1. Li2VO2Cl in #12: r2SCAN+U maximum local magnetic moment 1.55 Bohr magnetons, magnetization 0.00 T, FM stabilisation energy against the most favourable competing order -16 meV per magnetic atom
2. Co8Ir in #139: DFT (r2SCAN) maximum local magnetic moment 2.01 Bohr magnetons, magnetization 1.83 T, unsigned degree of spin polarisation at EF 58 %, FM stabilisation energy against the most favourable competing order 215 meV per magnetic atom
3. Na5Mn2GaF12 in #2: r2SCAN+U maximum local magnetic moment 4.17 Bohr magnetons, magnetization 0.00 T, FM stabilisation energy against the most favourable competing order -6 meV per magnetic atom
4. Hf4TiO5 in P31m: r2SCAN+U maximum local magnetic moment 0.86 Bohr magnetons, magnetization 0.00 T, FM stabilisation energy against the most favourable competing order -98 meV per magnetic atom